Computed values

perovskite-type BaTiO3 in which zirconium replaces 3 of the titanium atoms in 8 formula units, one quasirandom supercell, relaxed to zero stress, Cm, pseudocubic axes chosen so that a ≤ b ≤ c
functional: LDA
remark: the same calculation in PBEsol on the r2SCAN+rVV10 structure missed its lab check
optical permittivity along a: 5.57
optical permittivity along b: 5.44
optical permittivity along c: 5.44

LaGaO3 perovskite, Pnma, cell relaxed at zero pressure, pseudocubic frame with a ≤ b ≤ c
functional: r²SCAN+rVV10
remark: not checked against measurements; from finite fields, so perhaps 2-3% low
optical permittivity along a: 4.56
optical permittivity along b: 4.64
optical permittivity along c: 4.64

perovskite-type SrHfO3 in which barium replaces 2 of the strontium atoms in 8 formula units, single SQS, zero stress, space group P21/m, pseudocubic axes a ≤ b ≤ c
functional: LDA
remark: the same calculation in PBEsol on the r2SCAN+rVV10 structure missed its lab check
optical permittivity along a: 4.52
optical permittivity along b: 4.53
optical permittivity along c: 4.57

rutile cell of 8 TiO2 formula units with 2 Ti replaced with Y and 2 Li inserted interstitially, space group C2, lowest-energy configuration sampled, fully relaxed at zero pressure, a ≤ b in the parent rutile frame
functional: LDA
remark: the same calculation in PBEsol on the r2SCAN+rVV10 structure missed its lab check
optical permittivity along a: 5.48
optical permittivity along b: 5.54
optical permittivity along c: 6.27

TiO2 (anatase, 16 f.u.) with Ti partially replaced by 1 Be and 2 Ta, lowest-energy configuration found, zero stress, space group P1, axes of the ideal anatase cell with a ≤ b
functional: PBEsol
remark: the same calculation in PBEsol on the r2SCAN+rVV10 structure missed its lab check
optical permittivity along a: 6.43
optical permittivity along b: 6.37
optical permittivity along c: 5.88

Ruddlesden-Popper-type Ca2ZrO4, (001) film, in-plane strain εxx = εyy = 0%, space group Pbca, ideal RP cell frame with a ≤ b
functional: PBEsol on r²SCAN+rVV10 geometries
remark: this method missed its lab check
optical permittivity along a: 4.21
optical permittivity along b: 4.21
optical permittivity along c: 4.10

perovskite-type SrTiO3 with 1 Sr atom and 1 O atom removed from a cell of 4 formula units, most stable configuration found, fully relaxed, P1 symmetry, pseudocubic a ≤ b ≤ c
functional: PBEsol
remark: the same calculation in PBEsol on the r2SCAN+rVV10 structure missed its lab check
optical permittivity along a: 5.43
optical permittivity along b: 5.21
optical permittivity along c: 5.01

rutile (100) TiO2/SiO2 SL, 1 and 1 cation planes in turn, stress-free, space group Cmmm, the ideal rutile cell's axes
functional: PBEsol on r²SCAN+rVV10 geometries
remark: this method missed its lab check
optical permittivity along a: 5.29
optical permittivity along b: 5.29
optical permittivity along c: 6.55

Ca-alloyed RP Sr3Ti2O7 (1 Sr → Ca per 2 f.u.), stress-free, space group P1, the ideal Ruddlesden-Popper cell's axes a ≤ b
functional: PBEsol
remark: the same calculation in PBEsol on the r2SCAN+rVV10 structure missed its lab check
optical permittivity along a: 5.52
optical permittivity along b: 5.52
optical permittivity along c: 5.26

Ruddlesden-Popper Sr2TiO4 with 1 Pb for Sr in 4 formula units, stress-free, space group Cm, the ideal Ruddlesden-Popper cell's axes a ≤ b
functional: PBEsol on r²SCAN+rVV10 geometries
remark: this method missed its lab check
optical permittivity along a: 5.56
optical permittivity along b: 5.51
optical permittivity along c: 5.11

perovskite-type SrTiO3 in which barium replaces 1 of the strontium atoms in 4 formula units, (111) film at 0% biaxial strain, space group Pm, pseudocubic axes a ≤ b ≤ c
functional: LDA
remark: the same calculation in PBEsol on the r2SCAN+rVV10 structure missed its lab check; for one orientation of the dopants; its symmetry isn't settled
optical permittivity along a: 6.36
optical permittivity along b: 6.31
optical permittivity along c: 6.31

TiO2 with a rutile-type crystal structure, pseudomorphic (111) film on IrO2, Cm symmetry, referred to the ideal rutile axes with a ≤ b
functional: PBEsol
remark: the same calculation in PBEsol on the r2SCAN+rVV10 structure missed its lab check; its symmetry isn't settled
optical permittivity along a: 7.10
optical permittivity along b: 7.10
optical permittivity along c: 8.48

rutile TiO2, (110) film at +1% biaxial strain, space group Imma, the ideal rutile cell's axes a ≤ b
functional: PBEsol
remark: the same calculation in PBEsol on the r2SCAN+rVV10 structure missed its lab check
optical permittivity along a: 7.13
optical permittivity along b: 7.13
optical permittivity along c: 8.68

rutile-phase TiO2 containing 2 Ga and 1 W in place of Ti atoms per 8 formula units, lowest-energy config. found, stress = 0, SG C2/m, ideal rutile axes a ≤ b
functional: LDA
remark: the same calculation in PBEsol on the r2SCAN+rVV10 structure missed its lab check; its symmetry isn't settled
optical permittivity along a: 6.41
optical permittivity along b: 6.41
optical permittivity along c: 7.30

rutile-phase TiO2 containing 2 Y and 1 Mo in place of Ti atoms per 8 formula units, stress-free Imm2 phase, lowest-energy configuration sampled, parent rutile axes ordered a ≤ b
functional: PBEsol
remark: the same calculation in PBEsol on the r2SCAN+rVV10 structure missed its lab check
optical permittivity along a: 5.38
optical permittivity along b: 5.38
optical permittivity along c: 5.95

perovskite (CaTiO3)_8 cell with Ti occupying 1 of the Ca positions and 1 more left vacant, lowest arrangement found, stress-free, space group Pmm2, pseudocubic axes a ≤ b ≤ c
functional: PBEsol
remark: the same calculation in PBEsol on the r2SCAN+rVV10 structure missed its lab check
optical permittivity along a: 6.27
optical permittivity along b: 6.24
optical permittivity along c: 5.54

rutile TiO2 with 2 Ti replaced by Al and 1 oxygen vacancy in a supercell of 16 formula units, lowest arrangement found, (001) film at +1% biaxial strain, space group Fmm2, the ideal rutile cell's axes a ≤ b
functional: LDA
remark: the same calculation in PBEsol on the r2SCAN+rVV10 structure missed its lab check; the rutile cell can't hold a distortion that may lower it
optical permittivity along a: 6.19
optical permittivity along b: 6.19
optical permittivity along c: 7.72

SmScO3 perovskite, Pnma, cell relaxed at zero pressure, pseudocubic frame with a ≤ b ≤ c
functional: PBEsol on r²SCAN+rVV10 geometries
remark: this method missed its lab check
optical permittivity along a: 4.73
optical permittivity along b: 4.98
optical permittivity along c: 4.98

rutile (100) TiO2/SiO2 SL, 2 and 1 cation planes in turn, stress-free, space group Pnnm, the ideal rutile cell's axes
functional: LDA
remark: the same calculation in PBEsol on the r2SCAN+rVV10 structure missed its lab check
optical permittivity along a: 5.64
optical permittivity along b: 5.61
optical permittivity along c: 7.35

TiO2 (anatase, 8 f.u.) with Ti partially replaced by 1 Al and 1 V, lowest-energy configuration found, zero stress, space group P2, axes of the ideal anatase cell with a ≤ b
functional: PBEsol on r²SCAN+rVV10 geometries
remark: this method missed its lab check
optical permittivity along a: 6.68
optical permittivity along b: 6.68
optical permittivity along c: 6.37

rutile TiO2 with 2 Y for Ti and 1 O vacancy in 8 formula units, lowest arrangement found, (110) film clamped to the lattice of IrO2, space group Cm, the ideal rutile cell's axes a ≤ b
functional: PBEsol
remark: the same calculation in PBEsol on the r2SCAN+rVV10 structure missed its lab check; the rutile cell is partly reconstructed; for one orientation of the dopants
optical permittivity along a: 5.30
optical permittivity along b: 5.60
optical permittivity along c: 6.00

CaHfO3 perovskite, epitaxial (001) film, +1% in-plane biaxial strain, P21/m symmetry, axes apc ≤ bpc
functional: PBEsol
remark: the same calculation in PBEsol on the r2SCAN+rVV10 structure missed its lab check
optical permittivity along a: 4.46
optical permittivity along b: 4.40
optical permittivity along c: 4.44

rutile TiO2 with 4 Ti replaced by Ge in a supercell of 8 formula units, stress-free monoclinic Cm structure, one SQS configuration, indexed on the ideal rutile cell with a ≤ b
functional: PBEsol
remark: the same calculation in PBEsol on the r2SCAN+rVV10 structure missed its lab check
optical permittivity along a: 5.64
optical permittivity along b: 5.64
optical permittivity along c: 6.64

TiO2 (anatase, 8 f.u.) with Ti partially replaced by 4 Al and 4 Sb, stress-free P2/c cell, most stable atomic arrangement found, axes from the ideal anatase unit cell (a ≤ b)
functional: PBEsol on r²SCAN+rVV10 geometries
remark: this method missed its lab check
optical permittivity along a: 3.62
optical permittivity along b: 3.62
optical permittivity along c: 3.76